Task: estimate the MACE-MPA-0 (machine-learned potential) result for RbScGeCl6 in P312 (-2.25% biaxial strain in the (10-10) plane) (remark: without LO-TO splitting).
Answer: highest Γ-point phonon frequency 283 1/cm